First-principles data

Calculations on Ag2Au4Sn (space group Cmmm) with r2SCAN meta-GGA yield a volume-specific absorption cross-section σ_abs/V of a small sphere in H₂O (400–700 nm) of 23 μm²/μm³ and a volume-specific absorption cross-section σ_abs/V of a small sphere in H₂O (700–1350 nm) of 2.6 μm²/μm³.
With r2SCAN meta-GGA, we obtain for SrW2Si2C (space group P4/mmm) a volume-specific absorption cross-section σ_abs/V of a small sphere in H₂O (400–700 nm) of 13 μm²/μm³ and a volume-specific absorption cross-section σ_abs/V of a small sphere in H₂O (700–1350 nm) of 4.6 μm²/μm³.
With r2SCAN meta-GGA, we obtain for WNb3Ta4 (space group #53) a volume-specific absorption cross-section σ_abs/V of a small sphere in H₂O (400–700 nm) of 14 μm²/μm³ and a volume-specific absorption cross-section σ_abs/V of a small sphere in H₂O (700–1350 nm) of 5.2 μm²/μm³.
Calculations on La6Mg2CoN (space group I4/m) with r2SCAN meta-GGA yield a volume-specific absorption cross-section σ_abs/V of a small sphere in H₂O (400–700 nm) of 23 μm²/μm³ and a volume-specific absorption cross-section σ_abs/V of a small sphere in H₂O (700–1350 nm) of 6.6 μm²/μm³.
Calculations on Au5PdMg6 (space group #71) with r2SCAN meta-GGA yield a volume-specific absorption cross-section σ_abs/V of a small sphere in H₂O (400–700 nm) of 11 μm²/μm³ and a volume-specific absorption cross-section σ_abs/V of a small sphere in H₂O (700–1350 nm) of 2.3 μm²/μm³.
Calculations on Zn3PtPd12 (space group #123) with r2SCAN meta-GGA yield a volume-specific absorption cross-section σ_abs/V of a small sphere in H₂O (400–700 nm) of 17 μm²/μm³ and a volume-specific absorption cross-section σ_abs/V of a small sphere in H₂O (700–1350 nm) of 3.3 μm²/μm³.
With r2SCAN meta-GGA, we obtain for SnGaS2 (space group #140) a volume-specific absorption cross-section σ_abs/V of a small sphere in H₂O (400–700 nm) of 16 μm²/μm³ and a volume-specific absorption cross-section σ_abs/V of a small sphere in H₂O (700–1350 nm) of 6.6 μm²/μm³.
With r2SCAN meta-GGA, we obtain for Al3NiTa2 (space group #166) a volume-specific absorption cross-section σ_abs/V of a small sphere in H₂O (400–700 nm) of 12 μm²/μm³ and a volume-specific absorption cross-section σ_abs/V of a small sphere in H₂O (700–1350 nm) of 5.2 μm²/μm³.